Calculated properties

formula  space group  method  calculated energy band gap [eV]
CaCuF4  I4/mcm  HSE  5.64